Simulation summary

1. AsF4 [No. 1]: TASK calculated band gap 6.4 eV
2. Xe [No. 229], under 1.5 GPa: G0W0+BSE binding energy of the lowest direct exciton 0.897 eV, energy of the lowest bright exciton 8.566 eV, onset of strong absorption (10 per μm) 8.315 eV, reflectance at 589 nm 5.881 %, refractive index at 589 nm 1.640, refractive index at 193 nm 1.913; vs lab value: Xe (solid, Fm-3m) at ambient pressure: exciton binding energy = 1 eV (Γ(3/2) exciton series, VUV absorption exciton series), refractive index = 1.443 (at 546.1 nm, solid at the triple point)
3. HfTiNbSn [No. 99], +1.6% biaxial strain in (001), no Poisson relaxation: r²SCAN+SOC density of states within about 0.2 eV of the Fermi level 0.662 states/eV per atom, mean Fermi velocity 3.756 10⁵ m/s, energy relative to the unstrained cell 8.571 meV/atom, mean in-plane stress, positive in tension 4.252 GPa
4. Mo4SeTe7 [No. 6]: r2SCAN calculated band gap 0.8 eV